Task: estimate the HISS result for Ti4CO (I41md).
Answer: theoretical bandgap 0.00 eV

Task: estimate the SG4 result for SnPtTe4 (P2/m).
Answer: theoretical bandgap 0.00 eV

Q: What does HSE06 hybrid DFT give for the (001) facet of CaMgGe (Pnma) (4.1 Å thick film)?
A: The theoretical bandgap is 0.67 eV.

Task: estimate the r2SCAN meta-GGA result for the (101) facet of Ru2ZnAl3 (P4/mmm) (5.8 Å thick film).
Answer: theoretical bandgap 0.00 eV